Computed values

The (130) surface of BiMg₂O₂(AsO₄) [No. 63] was studied in the study of adsorption in HSE06 (starting from r²SCAN's structures), where its HSE06 adsorption energy of OH equals 2.31 eV.
Within r²SCAN+rVV10, Cd₃Zn₂TeS₄ [No. 44] is found to have a rigidity modulus of 21 GPa and a modulus of elasticity in tension of 56 GPa.
Within r2SCAN, Ba₂Zr₃VF₂₀ [No. 1] is found to have a rigidity modulus of 18 GPa and a modulus of elasticity in tension of 47 GPa.
An Ag-on-Ga substitution in monoclinic CaGa₂O₄ was studied in the study of a defect (r²SCAN, against HSE06's band edges), where its E_f(defect) at EF = (EV + EC)/2 for the most favorable chemical potentials equals 2.71 eV.